Cs6HoS4 (space group P63mc, hexagonal)
functional: r2SCAN+rVV10
remark: 4f levels left out
net non-4f magnetic moment: 0.00 μB per formula unit